We ran r²SCAN on monoclinic Ag-Cu-Al compound Ag2CuAl (No. 8) (ordering with Cm symmetry, 100% of pairs unlike) and found that its density of states within about 0.4 eV of the Fermi energy is 0.258 states/eV per atom.
When trigonal TiMoN2 (titanium molybdenum nitride) (No. 156) (-4.5% equibiaxial strain in (10-10), other strain components zero) is calculated with WC, the density of states within about 0.4 eV of the Fermi energy is 0.376 states/eV per atom.
We ran GGA-PBE on cubic NiMn2Se4 (nickel manganese selenide) (No. 227) (-1.5% axial strain in the [001] direction) (remark: doubtful) and found that its density of states within about 0.4 eV of the Fermi energy is 0.561 states/eV per atom, its spin polarisation in the vicinity of the Fermi level is 19.20 %, its largest local spin magnetic moment μ_spin is 3.163 Bohr magnetons, its strain energy E_s is 1.106 meV per atom and its axial stress under uniaxial loading (tensile positive) is -1.126 GPa.
When Mg14AgSb (P-6m2) (+1% uniaxial strain along [0001]) is calculated with GGA-PBEsol, the density of states within about 0.4 eV of the Fermi energy is 0.388 states/eV per atom, the strain energy E_s is 0.437 meV per atom and the axial stress under uniaxial loading (tensile positive) is 0.697 GPa.
We ran DFT-LDA on MgSb2O5 (Cmcm) and found that its density of states within about 0.4 eV of the Fermi energy is 0.212 states/eV per atom.
We ran GGA-PBEsol on NbMn2 Laves phase (-1.5% axial strain in the [11-20] direction) and found that its density of states within about 0.4 eV of the Fermi energy is 1.476 states/eV per atom, its spin polarisation in the vicinity of the Fermi level is 0.33 % and its largest local spin magnetic moment μ_spin is 0.497 Bohr magnetons.
We ran DFT-LDA on monoclinic ordered Zr0.5Ti0.5Si2 (No. 13) and found that its density of states within about 0.4 eV of the Fermi energy is 0.364 states/eV per atom.
When tetragonal SnGe2O3 (No. 123) is calculated with r²SCAN, the density of states within about 0.4 eV of the Fermi energy is 0.248 states/eV per atom.
We ran GGA-PBE on Zr3Al3C5 (P63/mmc) (-0.5% uniaxial strain along [1-100]) and found that its density of states within about 0.4 eV of the Fermi energy is 0.094 states/eV per atom, its strain energy E_s is 0.372 meV per atom and its axial stress under uniaxial loading (tensile positive) is -1.853 GPa.
We ran DFT-LDA on LiFeSbO4 (Pnma) (remark: not the ground state) and found that its density of states within about 0.4 eV of the Fermi energy is 0.382 states/eV per atom, its spin polarisation in the vicinity of the Fermi level is -71.02 % and its largest local spin magnetic moment μ_spin is 3.644 Bohr magnetons.
When trigonal Ti3VS5Se3 (No. 156) (using the Mo3VS5Se3 cell parameters) is calculated with GGA-PBE, the density of states within about 0.4 eV of the Fermi energy is 0.472 states/eV per atom, the spin polarisation in the vicinity of the Fermi level is -1.06 % and the largest local spin magnetic moment μ_spin is 0.961 Bohr magnetons.
When orthorhombic Hf3VO8 (hafnium vanadium oxide) (No. 38) is calculated with GGA-PBE (remark: doubtful), the density of states within about 0.4 eV of the Fermi energy is 0.176 states/eV per atom and the spin polarisation in the vicinity of the Fermi level is 99.88 %.